Calculated properties

The (B(Ga)–Ca(Ga)) defect complex in wurtzite GaN (P63mc) (total magnetic moment 1 μB for q = 0 and 0 μB for q = -1) was studied in DD-r2SCAN (remark: such barriers missed their lab check, and real ones can be far lower), where its ΔEb for electron capture, q = 0 (classical, from potential energy curves along the configuration coordinate) equals 0.90 eV, its Marcus barrier for conduction-band electron capture by the 0 charge state equals 0.82 eV and its nonradiative hole capture barrier in the Marcus approximation, charge state -1 before capture equals 0.12 eV. A Cr(Sn) center in rutile SnO2 (total magnetic moment 2 μB for q = 0 and 3 μB for q = -1) was studied in DD-r2SCAN (remark: from an extrapolated curve; such barriers missed their lab check, and real ones can be far lower), where its classical hole trapping barrier from configuration-coordinate potential energy curves, defect charge -1 before capture equals 0.28 eV. The (Al(Hf)–v(O)) defect complex in m-HfO2 (at the O site with 4 Hf neighbors (average distance 2.20 Å), spin moment 0 μB in the -1 charge state and 1 μB in the -2 charge state) was studied in r²SCAN (remark: the pair isn't bound at some charges; one charge would lose its carrier to a band; such barriers missed their lab check, and real ones can be far lower), where its ΔEb for electron capture, q = -1 (classical, from potential energy curves along the configuration coordinate) equals 0.25 eV. A Ru(Ti) center in rutile TiO2 (total magnetic moment 3 μB for q = +1 and 2 μB for q = 0, metastable configuration at q = +1) was studied in DD-r2SCAN (remark: depends on the cell's size; the host also self-traps holes; such barriers missed their lab check, and real ones can be far lower), where its classical hole trapping barrier from configuration-coordinate potential energy curves, defect charge 0 before capture equals 0.25 eV and its nonradiative hole capture barrier in the Marcus approximation, charge state 0 before capture equals 0.23 eV. The (Be(Ga)–v(O)) defect complex in monoclinic Ga2O3 (Ga site: 6-fold O coordination, mean distance 2.00 Å, O site: 3-fold Ga coordination, mean distance 1.87 Å, net moment 1 μB (q = 0) and 0 μB (q = -1), metastable geometry for q = 0) was studied in HISS (remark: one charge is never the lowest (negative U); such barriers missed their lab check, and real ones can be far lower), where its ΔEb for electron capture, q = 0 (classical, from potential energy curves along the configuration coordinate) equals 0.09 eV and its Marcus barrier for conduction-band electron capture by the 0 charge state equals 0.11 eV. Within HISS, the (C(i)–F(i)) defect complex in diamond cubic Si (total magnetic moment 1 μB for q = 0 and 0 μB for q = -1) (remark: from an extrapolated curve; such barriers missed their lab check, and real ones can be far lower) is found to have a classical hole trapping barrier from configuration-coordinate potential energy curves, defect charge -1 before capture of 2.19 eV. Within r²SCAN, interstitial N in bixbyite In2O3 (Ia-3) (net spin 2 μB at charge +1 and 1 μB at charge 0) (remark: from an extrapolated curve; such barriers missed their lab check, and real ones can be far lower) is found to have a ΔEb for electron capture, q = +1 (classical, from potential energy curves along the configuration coordinate) of 0.20 eV and a Marcus barrier for conduction-band electron capture by the +1 charge state of 0.19 eV. Within HISS, a v(Zr) center in zircon (ZrSiO4) (total magnetic moment 1 μB for q = -3 and 0 μB for q = -4) (remark: one charge is never the lowest (negative U); the carrier changes its orbital on the way; such barriers missed their lab check, and real ones can be far lower) is found to have a ΔEb for electron capture, q = -3 (classical, from potential energy curves along the configuration coordinate) of 1.72 eV, a Marcus barrier for conduction-band electron capture by the -3 charge state of 1.72 eV and a nonradiative hole capture barrier in the Marcus approximation, charge state -4 before capture of 0.12 eV. A La(Zr) center in HfZrO4 (Pc) (total magnetic moment 1 μB for q = 0 and 0 μB for q = -1) was studied in HISS (remark: the same atoms are lower as another defect; the host also self-traps holes; such barriers missed their lab check, and real ones can be far lower), where its classical hole trapping barrier from configuration-coordinate potential energy curves, defect charge -1 before capture equals 0.01 eV and its nonradiative hole capture barrier in the Marcus approximation, charge state -1 before capture equals 0.02 eV. Within DD-r2SCAN, Mg on Zn's site next to Zn on Ga's site in InGaZnO4 (P2/m) (with its cations ordered, net spin 1 μB at charge 0 and 0 μB at charge -1) (remark: the carrier changes its orbital on the way; such barriers missed their lab check, and real ones can be far lower) is found to have a ΔEb for electron capture, q = 0 (classical, from potential energy curves along the configuration coordinate) of 0.47 eV, a Marcus barrier for conduction-band electron capture by the 0 charge state of 0.70 eV and a nonradiative hole capture barrier in the Marcus approximation, charge state -1 before capture of 0.01 eV. Within DD-r2SCAN, the (B(Si)–Cu(i)) defect complex in α-quartz SiO2 (total magnetic moment 1 μB for q = -1 and 0 μB for q = -2, metastable configuration at q = -2) (remark: one charge is never the lowest (negative U); such barriers missed their lab check, and real ones can be far lower) is found to have a ΔEb for electron capture, q = -1 (classical, from potential energy curves along the configuration coordinate) of 0.02 eV and a Marcus barrier for conduction-band electron capture by the -1 charge state of 0.03 eV. N on O's site in theta-Al2O3 (C2/m) (on the O site with 4 Al neighbours at a mean 1.93 Å, net spin 1 μB at charge 0 and 0 μB at charge -1, in a metastable form at charge 0) was studied in DD-r2SCAN (remark: such barriers missed their lab check, and real ones can be far lower), where its ΔEb for electron capture, q = 0 (classical, from potential energy curves along the configuration coordinate) equals 2.02 eV, its Marcus barrier for conduction-band electron capture by the 0 charge state equals 1.94 eV and its nonradiative hole capture barrier in the Marcus approximation, charge state -1 before capture equals 0.28 eV. Within DD-r2SCAN, a Mg(Ge) center in quartz-type GeO2 (total magnetic moment 1 μB for q = +1 and 0 μB for q = 0) (remark: it has rearranged away from the named sites; the same atoms are lower as another defect; such barriers missed their lab check, and real ones can be far lower) is found to have a ΔEb for electron capture, q = +1 (classical, from potential energy curves along the configuration coordinate) of 1.92 eV, a Marcus barrier for conduction-band electron capture by the +1 charge state of 1.89 eV and a nonradiative hole capture barrier in the Marcus approximation, charge state 0 before capture of 0.34 eV. Within HISS, a La(Ca) center in cubic CaF2 (total magnetic moment 0 μB for q = +1 and 1 μB for q = 0) (remark: from an extrapolated curve; such barriers missed their lab check, and real ones can be far lower) is found to have a ΔEb for electron capture, q = +1 (classical, from potential energy curves along the configuration coordinate) of 0.04 eV and a Marcus barrier for conduction-band electron capture by the +1 charge state of 0.05 eV. In on Zn's site next to a vacancy of O in wurtzite ZnO (P63mc) (net spin 0 μB at charge +3 and 1 μB at charge +2, in a metastable form at charge +2) was studied in DD-r2SCAN (remark: one charge is never the lowest (negative U); the pair isn't bound at some charges; one vibration describes it poorly; such barriers missed their lab check, and real ones can be far lower), where its classical hole trapping barrier from configuration-coordinate potential energy curves, defect charge +2 before capture equals 0.00 eV. Os on Mg's site in MgO (Fm-3m) (net spin 2 μB at charge +2 and 1 μB at charge +1) was studied in DD-r2SCAN (remark: the carrier changes its orbital on the way; from an extrapolated curve; such barriers missed their lab check, and real ones can be far lower), where its classical hole trapping barrier from configuration-coordinate potential energy curves, defect charge +1 before capture equals 1.03 eV. C on Si's site next to a vacancy of N in β-Si3N4 (P63/m) (on the N site with 3 Si neighbours at a mean 1.73 Å, net spin 1 μB at charge +2 and 0 μB at charge +1) was studied in r²SCAN (remark: one charge is never the lowest (negative U); one charge would lose its carrier to a band; such barriers missed their lab check, and real ones can be far lower), where its classical hole trapping barrier from configuration-coordinate potential energy curves, defect charge +1 before capture equals 0.47 eV. Within r²SCAN, Na on C's site in C (Fd-3m) (net spin 1 μB at charge -2 and 0 μB at charge -3) (remark: an unsure charge correction; the carrier changes its orbital on the way; such barriers missed their lab check, and real ones can be far lower) is found to have a ΔEb for electron capture, q = -2 (classical, from potential energy curves along the configuration coordinate) of 0.00 eV. Cl on O's site in monoclinic ZrO2 (P21/c) (on the O site with 3 Zr neighbours at a mean 2.09 Å, net spin 1 μB at charge 0 and 0 μB at charge -1) was studied in HSE (remark: such barriers missed their lab check, and real ones can be far lower), where its ΔEb for electron capture, q = 0 (classical, from potential energy curves along the configuration coordinate) equals 0.06 eV and its Marcus barrier for conduction-band electron capture by the 0 charge state equals 0.07 eV. The (S(C)–v(Si)) defect complex in 4H-SiC (P63mc) (hk configuration, C(h) and Si(k) sites, total magnetic moment 2 μ_B for q = 0 and 1 μ_B for q = -1) was studied in DD-r2SCAN (remark: the spin is unsure; from an extrapolated curve; such barriers missed their lab check, and real ones can be far lower), where its ΔEb for electron capture, q = 0 (classical, from potential energy curves along the configuration coordinate) equals 0.94 eV. The (Te(As)–v(Ga)) defect complex in zinc-blende GaAs (F-43m) (total magnetic moment 2 μB for q = 0 and 1 μB for q = -1) was studied in DD-r2SCAN (remark: from an extrapolated curve; such barriers missed their lab check, and real ones can be far lower), where its ΔEb for electron capture, q = 0 (classical, from potential energy curves along the configuration coordinate) equals 0.90 eV, its Marcus barrier for conduction-band electron capture by the 0 charge state equals 1.36 eV, its classical hole trapping barrier from configuration-coordinate potential energy curves, defect charge -1 before capture equals 0.13 eV and its nonradiative hole capture barrier in the Marcus approximation, charge state -1 before capture equals 0.06 eV. A Mo(In) center in zinc-blende InP (total magnetic moment 2 μB for q = +1 and 1 μB for q = 0) was studied in r²SCAN (remark: such barriers missed their lab check, and real ones can be far lower), where its ΔEb for electron capture, q = +1 (classical, from potential energy curves along the configuration coordinate) equals 0.01 eV, its Marcus barrier for conduction-band electron capture by the +1 charge state equals 0.01 eV, its classical hole trapping barrier from configuration-coordinate potential energy curves, defect charge 0 before capture equals 2.11 eV and its nonradiative hole capture barrier in the Marcus approximation, charge state 0 before capture equals 1.84 eV. A Cu(Hf) center in zircon-type HfSiO4 (total magnetic moment 4 μB for q = +1 and 3 μB for q = 0) was studied in HISS (remark: the same atoms are lower as another defect; the spin is unsure; a lower electronic state was found; a real capture probably passes through an excited state; such barriers missed their lab check, and real ones can be far lower), where its classical hole trapping barrier from configuration-coordinate potential energy curves, defect charge 0 before capture equals 0.02 eV and its nonradiative hole capture barrier in the Marcus approximation, charge state 0 before capture equals 0.02 eV.